Simulation summary

Task: estimate the r²SCAN result for an O atom (bonded to 1 In, 1 Ga and 2 Zn; 2.53 Å from the defect) at interstitial H (charge -1; as H on metal; nearest metals Zn at 1.7 Å, Ga at 1.8 Å, In at 2.6 Å, Ga at 3.0 Å and Zn at 3.0 Å) in a-In–Ga–Zn–O with cation ratio In:Ga:Zn = 2:1:3 (remark: such values missed their lab check; a learned potential made the glass; usually not the lowest form at this charge).
Answer: ¹⁷O QCC (C_Q) -2.35 MHz and electric field gradient asymmetry parameter 0.64

Task: estimate the r²SCAN result for an O atom (bonded to 2 Ga and 1 Zn; 2.77 Å from the defect) at an O vacancy holding one H (charge +1; as H on metal; the missing O was bonded to 2 Ga and 2 Zn; nearest metals Zn at 1.8 Å, Ga at 1.9 Å, Ga at 2.4 Å, Zn at 2.4 Å and Ga at 3.5 Å) in amorphous In-Ga-Zn oxide (In:Ga:Zn = 1:3:6) (remark: such values missed their lab check; a learned potential made the glass).
Answer: ¹⁷O QCC (C_Q) 3.73 MHz and electric field gradient asymmetry parameter 0.74

Q: What does HSE06 on r2SCAN geometries give for an O atom (bonded to 2 Ga and 1 Zn; 3.97 Å from the defect) at an O vacancy (charge 0; the missing O was bonded to 3 Ga; nearest metals Ga at 1.4 Å, Ga at 1.5 Å, Ga at 2.8 Å, Ga at 3.4 Å and Ga at 3.6 Å) in amorphous Ga-Zn oxide (Ga:Zn = 2:1) (remark: such values missed their lab check; a learned potential made the glass; includes a lasting rearrangement of the glass)?
A: The ¹⁷O QCC (C_Q) is 5.16 MHz.

Q: What does r2SCAN with semicore states give for an O atom (bonded to 1 Ga and 3 Zn at 1.87 to 2.07 Å) in amorphous In-Ga-Zn oxide (In:Ga:Zn = 1:1:4) (defect-free, quenched sample 6) (remark: such values missed their lab check; a learned potential made the glass)?
A: The ¹⁷O QCC (C_Q) is -2.68 MHz.